Computed values

Q: What does r²SCAN+D3(BJ) give for Al2STe2 (Imm2)?
A: The mean electron mass is 0.35 electron masses.

Task: estimate the DFT (PBEsol) result for Au3Cu2 (R-3m) (remark: without LO-TO splitting).
Answer: top optical phonon 218 cm⁻¹